Computed values

Calculations on Rh_Al at the RhAl(110)/α-quartz SiO2(0001) coincidence interface with O-terminated SiO2 (single antisite per 1.25 nm², domain-matched 10:6 in surface cells, rotated 0°, residual strain of 0.9% and -1.1% in the SiO2) with r2SCAN (remark: not checked against measurements; an idealized interface, with no sites tried inside the SiO2; the partner has distorted) yield a lowest segregation energy, referenced to a substitutional site in bulk RhAl (negative values favour segregation) of 0.33 eV.

With PBEsol, we obtain for Cu_Rh at the Σ5 (310)[001] STGB of CsCl-type RhAl (Γ = 1/0.84 atoms/nm²) (remark: not checked against measurements) a lowest segregation energy, referenced to a substitutional site in bulk RhAl (negative values favour segregation) of -1.06 eV.